| compound | system | functional | remark | result |
|---|---|---|---|---|
| regular Si-O bond near the interface of orthorhombic Hf0.5Zr0.5O2(100) on amorphous SiO2 | 0.6 Å into the amorphous SiO2 from interface 1, total charge 0, reaction: Si-O + H2 → Si-H + H-O | RPBE | one path at one site in one model; may include a change elsewhere in the stack; not checked against measurements | relative energy of the initial state (zero: separated neutral site and H₂ gas molecule) 0.10 eV; transition-state energy, ETS, with the bare neutral site and H₂ in the gas phase as the energy zero 2.83 eV; relative energy of the final state (zero: separated neutral site and H₂ gas molecule) 2.23 eV |
| regular Al-O bond near the interface of Al2O3 on cation-terminated In0.5Ga0.5As(001) | 1.3 Å into the amorphous Al2O3 from interface 1, the upper cation-terminated (001) face of In0.5Ga0.5As against Al2O3, total charge 0, reaction: among the atoms of Al-O + H2, a step that breaks Ga-O, O-Al, O-Al and H-H and forms Ga-H, In-O and O-H | r2SCAN+rVV10 | one path at one site in one model; the start differs between HSE06 and r2SCAN; not checked against measurements | relative energy of the initial state (zero: separated neutral site and H₂ gas molecule) 0.36 eV |
| regular Si-N bond near the interface of nitrided SiO2 on the polar faces of 4H-SiC | 0.3 Å into the amorphous SiO2 from interface 1, the Si face, (0001), of 4H-SiC against nitrided SiO2, total charge 0, reaction: Si-N + H2 → Si-H + H-N | HSE06 hybrid DFT | one path at one site in one model; not checked against measurements | relative energy of the initial state (zero: separated neutral site and H₂ gas molecule) 0.59 eV; relative energy of the final state (zero: separated neutral site and H₂ gas molecule) 1.30 eV |
| oxygen vacancy near the a-Al₂O₃/a-InGa₃Zn₂O₈ interface | 5.1 Å into the amorphous Al2O3 from interface 2, total charge 0, reaction: the O vacancy + H2 → 2 H on its cations | HISS | one path at one site in one model; the reactants have a lower arrangement; not checked against measurements | relative energy of the initial state (zero: separated neutral site and H₂ gas molecule) 0.59 eV |
| an O vacancy near the interface of amorphous Al2O3 on amorphous In3GaZn2O8 | 1.4 Å into the amorphous Al2O3 from interface 2, total charge 0, reaction: the O vacancy + H2 → 2 H on its cations | RPBE | one path at one site in one model; the reactants have a lower arrangement; not checked against measurements | relative energy of the initial state (zero: separated neutral site and H₂ gas molecule) 1.20 eV |
| oxygen vacancy near the a-HfO₂/a-InGaZn₄O₇ interface | 1.0 Å into the amorphous HfO2 from interface 1, total charge 0, reaction: the O vacancy + H2 → 2 H on its cations | r2SCAN+rVV10 | one path at one site in one model; not checked against measurements | relative energy of the initial state (zero: separated neutral site and H₂ gas molecule) 0.27 eV; transition-state energy, ETS, with the bare neutral site and H₂ in the gas phase as the energy zero 0.34 eV; relative energy of the final state (zero: separated neutral site and H₂ gas molecule) -1.20 eV |
| oxygen vacancy near the a-HfO₂/a-In₃GaZn₂O₈ interface | 2.8 Å into the amorphous In3GaZn2O8 from interface 2, total charge 0, reaction: the O vacancy + H2 → 2 H on its cations | HISS | one path at one site in one model; not checked against measurements | relative energy of the initial state (zero: separated neutral site and H₂ gas molecule) 0.59 eV; transition-state energy, ETS, with the bare neutral site and H₂ in the gas phase as the energy zero 1.29 eV; relative energy of the final state (zero: separated neutral site and H₂ gas molecule) 0.09 eV |
| O vacancy near the interface of monoclinic HfO₂(001) on amorphous SiO₂ | 0.2 Å into the monoclinic HfO2 from interface 1, total charge 0, reaction: the O vacancy + H2 → 2 H on its cations | r2SCAN meta-GGA | one path at one site in one model; not checked against measurements | relative energy of the initial state (zero: separated neutral site and H₂ gas molecule) -0.02 eV; transition-state energy, ETS, with the bare neutral site and H₂ in the gas phase as the energy zero 0.72 eV; relative energy of the final state (zero: separated neutral site and H₂ gas molecule) -0.94 eV |